amorphous SiO2 surface at a coverage of 4.1 OH per nm², O atom (in ClOP; bonded to P; accepting 2 H bonds from O) of the adsorbed product of the step O-H* + O-POCl2* → (O)2POCl* + HCl (earlier: POCl3 binds at O-H and loses Cl as HCl), surface concentration Γ = 0.69 nm⁻² by r2SCAN+rVV10 (remark: one small patch, and a learned potential made the glass; the surface is metastable, as it has a lower form; the product may have lower forms) -> bond length O-P 1.47 Å, shortest hydrogen-bond length from H to its acceptor (accepted from O) 1.85 Å, height above the adsorbate-free surface's top heavy atom 0.5 Å